Computed values

Within r2SCAN+D3(BJ), ZrSnSe4 [P2/c, no. 13] is found to have a calculated electronic band gap of 0.33 eV.
Within r2SCAN, TaAg2Pt2 [Cm, no. 8] is found to have an average DOS within approximately ±0.4 eV of the Fermi level of 0.357 states/eV per atom, a G_Hill of 72.83 GPa, a polycrystalline Young's modulus (Hill) of 193.6 GPa, a mixing enthalpy with respect to I4/m TaAg4 and I4/m TaPt4 of -168.8 meV/atom, a ν_VRH of 0.329 and a longitudinal acoustic velocity (polycrystalline average) of 4.214 km/s.
the (100) Ni3Ge surface [I4/mmm, no. 139] (7.2 Å film) was studied in PBEsol, where its vacuum work function equals 4.90 eV.
Within HSE06, Zn substituting for Cr (ZnCr) in Rb2NaCrCl6 [Fm-3m, no. 225] (1 in 4) is found to have a calculated largest energy gap near the Fermi level of 1.976 eV, a total magnetic moment per cell of 8 Bohr magnetons and a largest on-site spin moment of 2.903 Bohr magnetons.
Y substituting for La (YLa) in LaCo2BP [I4mm, no. 107] (1 in 5) was studied in PET-OMat-S (machine-learned potential), where its energy of substitution equals 0.05 eV.
Within PBEsol, TiNbFe4 [P-3m1, no. 164] (remark: doubtful) is found to have an average DOS within approximately ±0.4 eV of the Fermi level of 1.295 states/eV per atom, a spin polarisation in the vicinity of the Fermi level of -1.54 % and a largest on-site spin moment of 0.715 Bohr magnetons.
Within r2SCAN, Bi substituting for Se in a sheet of ZrSeTe (1 in 12) (remark: doubtful) is found to have an energy of substitution of 2.58 eV.
Within LDA, the (100) ZrNiCuSi2 surface [I-4m2, no. 119] (7.4 Å film) is found to have an average DOS within approximately ±0.2 eV of the Fermi level of 0.630 states/eV per atom.
Mo substituting for Ti (MoTi) in MAX-phase Ti2GaC (1 in 16) was studied in WC (remark: doubtful: it includes the strain energy of another functional's geometry), where its energy of substitution equals 0.72 eV.
Within PBEsol, a neutral Sc-on-Se antisite in ScSeS [C2/m] (36-atom cell, from the pure elements) is found to have a ΔEf of -1.46 eV.
Within HSE06, the (010) ordered Mg0.25Zn0.75S surface [Cm, no. 8] (9.6 Å film) is found to have an electron affinity (EA) of 3.03 eV.
Within HSE06, a neutral Pd vacancy (next to 6 Pd and 6 Pt) in Pt2Pd5 [C2/m] (28-atom cell) is found to have an average DOS within approximately ±0.4 eV of the Fermi level of 1.135 states/eV per atom.